DFT results

At the r²SCAN+rVV10 level, atomic O adsorbed on a free monolayer of MoS2 (coverage 0.72 per nm²) shows a shortest bond from adsorbate O to surface S of 1.47 Å.